r²SCAN + spin-orbit coupling gives electrons in ilmenite-type ZnSiO3 (R-3) a peak relaxation-time-normalized power factor at 300 K of 2.5 ×10¹⁰ W/(m K² s), a peak relaxation-time-normalized power factor at 600 K of 6.9 ×10¹⁰ W/(m K² s) and a peak relaxation-time-normalized power factor at 900 K of 12 ×10¹⁰ W/(m K² s).